Computed values

r2SCAN gives an In atom (bonded to 4 O; to 5 O without the defect; 2.47 Å from the defect) at an O vacancy holding one H (charge -1; as H on metal; the missing O was bonded to 1 In, 2 Ga and 1 Zn; nearest metals Ga at 1.8 Å, In at 2.5 Å, Ga at 2.5 Å, Zn at 2.7 Å and Zn at 2.9 Å) in a-InGaZnO4 at a low density of 5.53 g/cm³ (remark: such values missed their lab check, which had only other elements; a learned potential made the glass; it may ionize in a larger cell; metals trap two of the electrons, and in HSE06 such forms are almost never as stable as charge +1; includes a lasting rearrangement of the glass) a quadrupole coupling C_Q of ¹¹⁵In of -234 MHz and a field-gradient asymmetry η of 0.09.